the aqueous ZrF3-OZr(OH)3 + H3PO4 reaction (Zr–O cleavage, ZrO2 cluster model) (1 M etchant, 3 more waters treated explicitly, bond from the metal to the incoming group forms first) was studied in ωB97M-V/SMD//B3LYP-D4 (remark: this method missed its lab check; the metal has fewer neighbors than in many solids, so may react far more easily than its film; the metal may hold too few waters; ωB97M-V's barriers on metals are below measured ones; forms with a further bridge, which can be much lower, were left out), where its Gibbs free energy barrier at 25 °C (largest rise from the reactants or any preceding minimum) equals 63.0 kJ/mol and its log10 k (Eyring, per bond, k in s⁻¹, 25 °C, 1 M etchant) equals 1.8.

aqueous Si–O scission in a SiF3-OSi(OH)3 cluster used to model SiO2 (H2O as the attacking species, H2PO4⁻ as the assisting anion) (microsolvated by 3 additional waters, etchant at 1 mol L⁻¹, second alternative to the lowest-energy path found, associative mechanism) was studied in ωB97M-V/SMD//B3LYP-D4 (remark: this method missed its lab check; the vibrations don't confirm a saddle), where its Gibbs free energy barrier at 25 °C (largest rise from the reactants or any preceding minimum) equals 53.8 kJ/mol.

Ti–N bond cleavage in Ti(OH)3-NHTi(OH)3 (a cluster model of an oxidized titanium nitride surface) by H2SO4 in aqueous solution (3 extra explicit H2O, [preassociated etchant] = 1 M, via initial coordination of the entering group to the metal) was studied in ωB97M-V/C-PCM//B3LYP-D4 (remark: this method missed its lab check; rough, as its top isn't a saddle; the metal has fewer neighbors than in many solids, so may react far more easily than its film; the metal may hold too few waters; ωB97M-V's barriers on metals are below measured ones; forms with a further bridge, which can be much lower, were left out), where its Gibbs free energy barrier at 25 °C (largest rise from the reactants or any preceding minimum) equals 47.2 kJ/mol and its log₁₀(k_TST/s⁻¹) per bond (25 °C, [preassociated etchant] = 1 M) equals 4.5.

GeH2(SiH3)–SiH3 + H3O⁺(aq) (Ge–Si acid hydrolysis, SiGe cluster model) (adduct-free direct pathway, 1 M etchant, 3 added explicit waters) was studied in ωB97M-V/C-PCM//B3LYP-D4 (remark: this method missed its lab check; ωB97M-V's barriers for Ge and SiGe are far above those from measured etch rates), where its Gibbs free energy barrier at 25 °C (largest rise from the reactants or any preceding minimum) equals 207.7 kJ/mol and its log10 k (Eyring, per bond, k in s⁻¹, 25 °C, 1 M etchant) equals -23.6.

Within LC-ωPBE-D3(BJ)/SMD//B3LYP-D4, aqueous-phase scission of the silicon–oxygen bond in SiF3-OSiH3 (a molecular model for SiO2) by the H2PO4⁻ ion (plus 3 explicit H2O, etchant conc. 1 M, proceeding associatively) (remark: this method missed its lab check) is found to have a Gibbs free energy barrier at 25 °C (largest rise from the reactants or any preceding minimum) of 30.7 kJ/mol and a log10 k (Eyring, per bond, k in s⁻¹, 25 °C, 1 M etchant) of 7.4.

Within PBE0-D3(BJ)/SMD//B3LYP-D4, the aqueous cleavage of the Si-O bond of Si(OH)2-O in the ring Si(OH)2O(SiH2O)4 (a cluster model of SiO2) by water (helped by H3PO4) (microsolvated by 3 additional waters, etchant at 1 mol L⁻¹, second alternative to the lowest-energy path found, associative mechanism) (remark: this method missed its lab check) is found to have a Gibbs free energy barrier at 25 °C (largest rise from the reactants or any preceding minimum) of 89.8 kJ/mol.

the aqueous cleavage of the Si-Si bond of SiH2(OH)-Si(GeH3)3 (a cluster model of SiGe) by HF2⁻ (3 further explicit waters, etchant at 1 mol/L, associative path) was studied in ωB97M-V/C-PCM//B3LYP-D4 (remark: this method missed its lab check), where its Gibbs free energy barrier at 25 °C (largest rise from the reactants or any preceding minimum) equals 57.6 kJ/mol and its log10 k (Eyring, per bond, k in s⁻¹, 25 °C, 1 M etchant) equals 2.7.

the aqueous oxidation of the Si-Si bond of Si(GeH3)(SiH3)(OH)-SiH3 (a cluster model of SiGe) by peracetic acid (with 3 more explicit water molecules and 1 mol dm⁻³ etchant, oxidation in more than one step, not the most favourable route found) was studied in ωB97M-V/SMD//B3LYP-D4 (remark: this method missed its lab check), where its Gibbs free energy barrier at 25 °C (largest rise from the reactants or any preceding minimum) equals 94.0 kJ/mol.

B–O bond breaking by OH⁻(aq) in the BF2-OSi(OH)3 cluster model of borosilicate glass (plus 3 explicit H2O, etchant conc. 1 M, proceeding associatively) was studied in LC-ωPBE-D3(BJ)/SMD//B3LYP-D4 (remark: this method missed its lab check; rough, as its top isn't a saddle), where its Gibbs free energy barrier at 25 °C (largest rise from the reactants or any preceding minimum) equals 97.1 kJ/mol and its log10 k (Eyring, per bond, k in s⁻¹, 25 °C, 1 M etchant) equals -4.2.

the aqueous cleavage of the Si-N bond of Si(NH2)3-NHSiH3 (a cluster model of silicon nitride) by water (helped by F⁻) (3 further explicit waters, etchant at 1 mol/L, associative path) was studied in PBE0-D3(BJ)/SMD//B3LYP-D4 (remark: this method missed its lab check; ωB97M-V's Si-N barriers are far below those from measured etch rates), where its Gibbs free energy barrier at 25 °C (largest rise from the reactants or any preceding minimum) equals 76.9 kJ/mol and its log10 k (Eyring, per bond, k in s⁻¹, 25 °C, 1 M etchant) equals -0.7.

the aqueous cleavage of the Si-O bond of Si(OH)2-O in the ring Si(OH)2O(Si(OH)2O)2 (a cluster model of strained SiO2) by HF with H3O⁺ (1 M pre-complexed etchant, +3 explicit H2O, associative route) was studied in ωB97M-V/SMD//B3LYP-D4 (remark: this method missed its lab check), where its Gibbs free energy barrier at 25 °C (largest rise from the reactants or any preceding minimum) equals 49.1 kJ/mol and its log₁₀(k_TST/s⁻¹) per bond (25 °C, [preassociated etchant] = 1 M) equals 4.2.

Within LC-ωPBE-D3(BJ)/SMD//B3LYP-D4, the aqueous cleavage of the Ge-Si bond of Ge(OSiH3)2(SiH3)-SiH3 (a cluster model of SiGe under its native oxide) by water (microsolvated by 3 additional waters, in pure water, direct adduct-free channel) (remark: this method missed its lab check; ωB97M-V's barriers for Ge and SiGe are far above those from measured etch rates) is found to have a Gibbs free energy barrier at 25 °C (largest rise from the reactants or any preceding minimum) of 166.0 kJ/mol and a log10(k_Eyring/s⁻¹) per bond at 25 °C in pure water of -16.3.